First-principles data

* La6GeBi2 [Amm2]: PBEsol density of states N(E) averaged over approximately E$_{F}$ ± 0.2 eV 1.140 states/eV per atom
* Pt5PbP [P4/mmm], -1.2% biaxial strain in the (110) plane: rev-vdW-DF2 density of states N(E) averaged over approximately E$_{F}$ ± 0.2 eV 0.355 states/eV per atom
* AgNi$_{2}$VS$_{4}$ [P$\bar{4}$2m], (001) plane strained biaxially by -1%: PBEsol (remark: doubtful: the average over energy may be far from the value at the Fermi level itself, and can even change the other way) density of states N(E) averaged over approximately E$_{F}$ ± 0.2 eV 0.813 states/eV per atom
* Ti$_{5}$Nb [Amm2]: PBEsol density of states N(E) averaged over approximately E$_{F}$ ± 0.2 eV 1.362 states/eV per atom
* Sn$_{2}$S$_{2}$SeTe [Cm]: LDA density of states N(E) averaged over approximately E$_{F}$ ± 0.2 eV 0.131 states/eV per atom
* Ti2CoPt2CuAl2 [P-4m2], +1.5% shear strain between [001] and [100]: r2SCAN (remark: not the ground state) density of states N(E) averaged over approximately E$_{F}$ ± 0.2 eV 0.274 states/eV per atom, electron spin polarization in an energy window around E$_{F}$ 10.35 %, maximum local spin moment 1.712 Bohr magnetons
* Co$_{2}$Pd$_{2}$Cu$_{3}$ [Imm2]: PBEsol density of states N(E) averaged over approximately E$_{F}$ ± 0.2 eV 1.038 states/eV per atom, electron spin polarization in an energy window around E$_{F}$ -70.22 %, maximum local spin moment 1.833 Bohr magnetons
* ZrMoSi$_{2}$C$_{4}$ [P3m1]: HSE06 density of states N(E) averaged over approximately E$_{F}$ ± 0.2 eV 0.145 states/eV per atom
* Sr$_{2}$CuPd$_{3}$P$_{4}$ [P$\bar{4}$m2]: HSE06 density of states N(E) averaged over approximately E$_{F}$ ± 0.2 eV 0.306 states/eV per atom
* SrTl2As2 [R-3m]: vdW-DF3-opt2 density of states N(E) averaged over approximately E$_{F}$ ± 0.2 eV 0.093 states/eV per atom
* CuGa$_{3}$ [Cmmm]: AM05 density of states N(E) averaged over approximately E$_{F}$ ± 0.2 eV 0.368 states/eV per atom, mean carrier speed at the Fermi energy 11.37 10⁵ m/s
* Li$_{2}$CaGe [Fm$\bar{3}$m]: PBEsol density of states N(E) averaged over approximately E$_{F}$ ± 0.2 eV 0.071 states/eV per atom, G$_{H}$ 30.65 GPa, E$_{VRH}$ 73.22 GPa, elastic stiffness coefficient c$_{11}$ 71.58 GPa, elastic stiffness coefficient c$_{12}$ 24.16 GPa, elastic stiffness coefficient c$_{44}$ 36.38 GPa
* Mn$_{2}$RuAuSb$_{2}$ [P$\bar{4}$m2], uniaxial [110] strain of +3%: HSE06 density of states N(E) averaged over approximately E$_{F}$ ± 0.2 eV 0.370 states/eV per atom, electron spin polarization in an energy window around E$_{F}$ 6.43 %, maximum local spin moment 4.241 Bohr magnetons
* ordered InP$_{0.5}$As$_{0.5}$ [P4/mmm]: r2SCAN+D3(BJ) density of states N(E) averaged over approximately E$_{F}$ ± 0.2 eV 0.504 states/eV per atom, mean carrier speed at the Fermi energy 6.528 10⁵ m/s
* B82 Ni$_{2}$In: rSCAN density of states N(E) averaged over approximately E$_{F}$ ± 0.2 eV 0.651 states/eV per atom
* CrAg$_{3}$ [Pm$\bar{3}$m]: r2SCAN+rVV10 density of states N(E) averaged over approximately E$_{F}$ ± 0.2 eV 0.281 states/eV per atom, mean carrier speed at the Fermi energy 8.680 10⁵ m/s, electron spin polarization in an energy window around E$_{F}$ -26.01 %, maximum local spin moment 4.087 Bohr magnetons
* Ge$_{5}$Si$_{4}$C [Imm2]: r2SCAN density of states N(E) averaged over approximately E$_{F}$ ± 0.2 eV 0.058 states/eV per atom
* CaAu5Si2 [Immm], +0.5% uniaxial strain along [010]: r2SCAN density of states N(E) averaged over approximately E$_{F}$ ± 0.2 eV 0.294 states/eV per atom, strain energy per atom 0.236 meV per atom, uniaxial tensile stress (negative in compression) 0.747 GPa
* RbTaBr$_{3}$ [P6$_{3}$/mmc]: r2SCAN (remark: doubtful: a missing or small moment may come from starting with too little spin, or none) density of states N(E) averaged over approximately E$_{F}$ ± 0.2 eV 0.046 states/eV per atom
* Ba$_{3}$LaCu$_{4}$ [P4/mmm]: PBEsol density of states N(E) averaged over approximately E$_{F}$ ± 0.2 eV 0.929 states/eV per atom
* YAuPd4 [F-43m]: rev-vdW-DF2+U+SOC (remark: doubtful) density of states N(E) averaged over approximately E$_{F}$ ± 0.2 eV 0.608 states/eV per atom
* gallium(II) sulfide [P6$_{3}$/mmc], initialized in the wurtzite phase: PBEsol (remark: doubtful) density of states N(E) averaged over approximately E$_{F}$ ± 0.2 eV 0.397 states/eV per atom, total energy with respect to the Pnnm structure 233.8 meV per atom
* Hf2Ir2Co2InPb [P-4m2]: PBEsol density of states N(E) averaged over approximately E$_{F}$ ± 0.2 eV 0.447 states/eV per atom, electron spin polarization in an energy window around E$_{F}$ 16.42 %, maximum local spin moment 1.229 Bohr magnetons
* PdNb$_{2}$S$_{6}$ [C2/m], P = 2 GPa: optB88-vdW density of states N(E) averaged over approximately E$_{F}$ ± 0.2 eV 0.170 states/eV per atom